[CCSD(T)//ωB97X-D3(BJ)] the gas-phase ion-pair formation e⁻ + Si2Cl6 → SiCl3⁺ + SiCl3⁻ + e⁻ (remark: not checked against measurements): minimum energy thermochemically required for the reaction at 0 K = 8.28 eV
[PBE0-D3(BJ)//ωB97X-D3(BJ)] the gas-phase dissociative ionization e⁻ + WO(OH) → W(OH)⁺ + O + 2 e⁻ (remark: not checked against measurements): minimum energy thermochemically required for the reaction at 0 K = 14.87 eV
[PBE0-D3(BJ)//ωB97X-D3(BJ)] the gas-phase ion-pair formation e⁻ + Cr(PF3)3 → Cr(PF3)2⁺ + PF3⁻ + e⁻ (remark: not checked against measurements; a ground state's spin is unsure): minimum energy thermochemically required for the reaction at 0 K = 6.89 eV
[ωB97M-V//ωB97X-D3(BJ)] the gas-phase dissociative electron attachment e⁻ + GeCl2(thf) → GeCl(thf) + Cl⁻, thf: tetrahydrofuran (remark: not checked against measurements): minimum energy thermochemically required for the reaction at 0 K = 0.59 eV
[PBE0-D3(BJ)//ωB97X-D3(BJ)] gas-phase electron-impact dissociative ionization e + SnF(OH) → Sn(OH)⁺ + F + 2e (remark: not checked against measurements): minimum energy thermochemically required for the reaction at 0 K = 11.93 eV
[CCSD(T)//ωB97X-D3(BJ)] the gas-phase dissociative ionization e⁻ + MoH(CO)3 → MoH(CO)2 + CO⁺ + 2 e⁻ (remark: not checked against measurements): minimum energy thermochemically required for the reaction at 0 K = 15.39 eV
[PBE0-D3(BJ)//ωB97X-D3(BJ)] the gas-phase dissociative ionization e⁻ + CrOCl2 → CrCl2 + O⁺ + 2 e⁻ (remark: not checked against measurements): minimum energy thermochemically required for the reaction at 0 K = 18.28 eV
[ωB97M-V//ωB97X-D3(BJ)] gas-phase dissociative ionization e⁻ + MoMeCl2 → MoCl2 + CH3⁺ + 2 e⁻ (remark: not checked against measurements): minimum energy thermochemically required for the reaction at 0 K = 12.20 eV